Calculations on the (101̄0) facet of Ni₂Ga (P6₃/mmc) (NiGa termination above 2 Ni) with r2SCAN meta-GGA yield a mean of the two principal surface stresses (tension positive) of 4.3 N/m.
Calculations on the (110) facet of L21 PrAu₂In (PrAu₂In termination above PrAu₂In) with r2SCAN meta-GGA yield a mean of the two principal surface stresses (tension positive) of 1.9 N/m.
Calculations on the (100) facet of Bi₂Cu₃O₈ (P2₁/c) (O termination above O and Bi) with r2SCAN meta-GGA yield a mean of the two principal surface stresses (tension positive) of 0.3 N/m.
With r2SCAN meta-GGA, we obtain for the (0001) facet of Ca₂PtZn₆ (P3̄m1) (3 Zn termination above Ca) a mean of the two principal surface stresses (tension positive) of 1.6 N/m.
With r2SCAN meta-GGA, we obtain for the (110) facet of UAu₂In (Fm3̄m) (UAu₂In termination above UAu₂In) a mean of the two principal surface stresses (tension positive) of 1.7 N/m.
Calculations on the (010) facet of Bi₂IrO₆ (Pc) (O termination above O and O) with r2SCAN meta-GGA yield a mean of the two principal surface stresses (tension positive) of -0.2 N/m.
With r2SCAN meta-GGA, we obtain for the (0001) facet of NiAs-type FeSb (half a plane of Fe termination above Sb) a mean of the two principal surface stresses (tension positive) of 0.8 N/m.
Calculations on the (101̄0) facet of Mg₂Pd₃Sn (P3̄m1) (MgPd termination above PdSn) with r2SCAN meta-GGA yield a mean of the two principal surface stresses (tension positive) of 1.2 N/m.
Calculations on the (103) surface of Ce2O2Te (I4/mmm) (ending in O over Ce) with r2SCAN meta-GGA yield a mean of the two principal surface stresses (tension positive) of 1.4 N/m.
With r2SCAN meta-GGA, we obtain for the (101̄2) facet of LaCuSn (P6₃/mmc) (CuSn termination above 2 La) a mean of the two principal surface stresses (tension positive) of 1.3 N/m.
With r2SCAN+rVV10, we obtain for the (111̄) facet of SrGeS₃ (C2/m) (S termination above S and GeS) a mean of the two principal surface stresses (tension positive) of 0.7 N/m.
Calculations on the (112) facet of TiCrAl₆ (P4/mmm) (TiCrAl₆ termination above TiCrAl₆) with r2SCAN meta-GGA yield a mean of the two principal surface stresses (tension positive) of 1.6 N/m.
Calculations on the (110) facet of MgZnRhO₄ (Imma) (half a plane of Zn termination above MgRhO₄) with r2SCAN meta-GGA yield a mean of the two principal surface stresses (tension positive) of 0.1 N/m.
Calculations on the (101) facet of Ruddlesden–Popper Sr₃Ti₂O₇ (half a plane of O termination above TiO, O and Sr) with r2SCAN meta-GGA yield a mean of the two principal surface stresses (tension positive) of 0.9 N/m.
Calculations on the (010) facet of CeOs₂B₂ (Fddd) (B termination above CeOs₂) with r2SCAN meta-GGA yield a mean of the two principal surface stresses (tension positive) of 2.9 N/m.
With r2SCAN meta-GGA, we obtain for the (100) facet of NaCl-type YS (YS termination above YS) a mean of the two principal surface stresses (tension positive) of 1.7 N/m.
Calculations on the (001) facet of Pd₅InAs (P4/mmm) (half a plane of As termination above 2 Pd) with r2SCAN meta-GGA yield a mean of the two principal surface stresses (tension positive) of 0.8 N/m.
Calculations on the (100) facet of BaCaSn (Pnma) (Ba termination above Ca) with r2SCAN meta-GGA yield a mean of the two principal surface stresses (tension positive) of 0.7 N/m.
Calculations on the (101) facet of YNi₂Si₂ (I4/mmm) (half a plane of Y termination above Ni) with r2SCAN meta-GGA yield a mean of the two principal surface stresses (tension positive) of 0.8 N/m.
With r2SCAN meta-GGA, we obtain for the (100) surface of PtCu2Zn (P4/mmm) (ending in half a plane of CuZn over PtCu) a mean of the two principal surface stresses (tension positive) of 1.3 N/m.
With r2SCAN meta-GGA, we obtain for the (100) facet of tetragonal NbRu (half a plane of Ru termination above Nb) a mean of the two principal surface stresses (tension positive) of 3.6 N/m.
Calculations on the (111) surface of NbRu2Ir (P4/mmm) (ending in NbRu2Ir over NbRu2Ir) with r2SCAN meta-GGA yield a mean of the two principal surface stresses (tension positive) of 2.1 N/m.
With r2SCAN meta-GGA, we obtain for the (001) facet of Sc₄TeS₂ (Cmcm) (half a plane of ScTe termination above Sc) a mean of the two principal surface stresses (tension positive) of 0.6 N/m.
With r2SCAN meta-GGA, we obtain for the (112̄) facet of Ni₃Pd₇ (C2/m) (Ni₃Pd₇ termination above Ni₃Pd₇) a mean of the two principal surface stresses (tension positive) of 1.6 N/m.
Calculations on the (201) facet of YZr₃N₄ (Cmmm) (YZr₃N₄ termination above YZr₃N₄) with r2SCAN meta-GGA yield a mean of the two principal surface stresses (tension positive) of 3.4 N/m.
Calculations on the (110) facet of K₂AuSb (Cmcm) (half a plane of K termination above Sb) with r2SCAN+rVV10 yield a mean of the two principal surface stresses (tension positive) of -0.1 N/m.
Calculations on the (001) facet of CoNi₇Si₈ (P1̄) (Ni₄Si₄ termination above CoNi₃Si₄) with r2SCAN meta-GGA yield a mean of the two principal surface stresses (tension positive) of -0.3 N/m.
Calculations on the (103) facet of SrCr₂As₂ (I4/mmm) (Cr termination above As) with r2SCAN meta-GGA yield a mean of the two principal surface stresses (tension positive) of 0.9 N/m.
Calculations on the (110) facet of Rb₂S₃ (Cmc2₁) (Rb termination above S and S) with r2SCAN+rVV10 yield a mean of the two principal surface stresses (tension positive) of 0.0 N/m.
Calculations on the (001) facet of Ba₂Zr₆O₁₃ (C2/m) (Zr termination above O and O) with r2SCAN meta-GGA yield a mean of the two principal surface stresses (tension positive) of 1.8 N/m.
With r2SCAN+rVV10, we obtain for the (0001) facet of BaAuAs (P6₃/mmc) (half a plane of Ba termination above AuAs) a mean of the two principal surface stresses (tension positive) of 0.5 N/m.
With r2SCAN+rVV10, we obtain for the (131) facet of Sr₅CaTe₆ (C2/m) (Sr₅CaTe₆ termination above Sr₅CaTe₆) a mean of the two principal surface stresses (tension positive) of 0.6 N/m.